PBEsol run on Cu₂HgSiS₄ (I4̄2m, no. 121) finished: volume = 18.8 Å³ per atom
MS-PBEl run on HfV2Ga4 (I4/mmm) finished: volume = 15.2 Å³ per atom
rSCAN run on Rb2ScAgCl6 (Fm-3m) finished: volume = 27.6 Å³ per atom
r²SCAN+rVV10+SOC run on Pb₄Se₃Te (C2/m, no. 12) finished: volume = 30.0 Å³ per atom